Q: What does DFT-PBEsol give for the point defect Al_Ni (site 2 of 5) in monoclinic Mn2CoPtNi8 (space group P2/m) (12.5% Al doping)?
A: The density of states within about 0.4 eV of the Fermi energy is 1.208 states/eV per atom, the spin polarization ratio near the Fermi energy is -2.49 %, the total spin moment per cell is 9.916 μB and the largest local magnetic moment (spin contribution) is 2.973 μB.

Task: estimate the DFT-HSE06 result for orthorhombic Zr6O11 (space group Pmm2).
Answer: calculated maximum gap around the Fermi energy 2.805 eV and calculated energy separation between the highest filled and lowest empty states 1.148 eV

Q: What does DFT-PBEsol give for the (100) surface plane of tetragonal HfNbAu (space group P4/nmm) (slab thickness = 6.8 Å)?
A: The density of states within about 0.2 eV of the Fermi energy is 1.085 states/eV per atom.

Task: estimate the r²SCAN+SOC result for the point defect K_Nb (8-fold site) in hexagonal Nb5Si3 (substitution level 1/20).
Answer: substitutional energy 6.45 eV

Task: estimate the DFT-r2SCAN result for the point defect Y_Ca in orthorhombic Ca2MgCu4Si3 (space group C222) (substitution level 1/6).
Answer: lattice parameter a 5.773 Å, lattice parameter b 5.779 Å, c-axis lattice parameter 10.03 Å, mean distance between the dopant and its 17 nearest neighbours 3.187 Å and ΔV/V (per-atom volumes) -0.560 %

Q: What does DFT-HSE06 give for Sc2VAsO8 (space group I-4m2)?
A: The volumetric mass density is 4.078 g/cm3, the mean nearest-neighbour (NN) spacing is 1.766 Å, the lattice parameter a is 6.765 Å, the c-axis lattice parameter is 6.119 Å, the V–neighbour distance averaged over the 4 closest atoms is 1.693 Å and the As–neighbour distance averaged over the 4 closest atoms is 1.686 Å.

Task: estimate the DFT-r2SCAN result for the (110) surface plane of tetragonal Mg4GaSn5 (space group P4/mmm) (slab thickness = 7.1 Å).
Answer: WF 4.03 eV

Task: estimate the HSE12 result for tetragonal EuCo2Si2 (space group I4/mmm).
Answer: density of states within about 0.4 eV of the Fermi energy 0.231 states/eV per atom, spin polarization ratio near the Fermi energy 13.12 % and largest local magnetic moment (spin contribution) 6.948 μB